## gas-phase ligand exchange Cu(dmap)2 + SiH2I2 → Cu(dmap)I + SiH2IOCH(CH2N(CH3)2)(CH3), dmap: 1-dimethylamino-2-propoxide
ωB97X-D3(BJ) results
r(Cu–I) for the bond formed in the first product: 2.44 Å
Cu–I Mayer bond order in the first product (new bond): 1.02
Hirshfeld charge q(Cu) in the first product: 0.52 e
Si–O internuclear separation for the new bond in the second-listed product: 1.66 Å
Mayer bond order of the new Si-O bond in the second product: 1.47
Hirshfeld partial charge q(Si) in the second product: 0.29 e